| Formula | Symmetry | System | Method | Result |
|---|---|---|---|---|
| PbSi4C5 | R3m | - | PET-OMat-S (machine-learned potential) | ΔHf 0.25 eV per atom |
| AlB4N5 | R3m | - | r2SCAN meta-GGA | calculated Eg (direct) 4.671 eV |
| Rb4PtPdC4 | P-3m1 | - | PET-OMat-S (machine-learned potential) | elastic constant C44 5.03 GPa |
| Al2YLaO6 | I-42m | pressurized to 16 GPa | DFT-LDA | calculated band gap 3.52 eV |